DFT results

silver in place of an copper atom in amorphous Cu50Zr50 (mean over sites) was studied in DFT (r2SCAN) (remark: not checked against measurements; a learned potential made the glass; only 2 sites gave a value; sites were chosen for an easy hop of the host's atom), where its binding energy to a neighbouring Cu vacancy (positive if they attract) equals 0.07 eV.

Mo on Cu's site in amorphous Cu50Ta50 (mean over sites) was studied in RPBE on r²SCAN geometries (remark: not checked against measurements; a learned potential made the glass; some hops differ from the host atom's; only 2 sites gave a value; sites were chosen for an easy hop of the host's atom), where its binding energy to a neighbouring Cu vacancy (positive if they attract) equals 0.34 eV.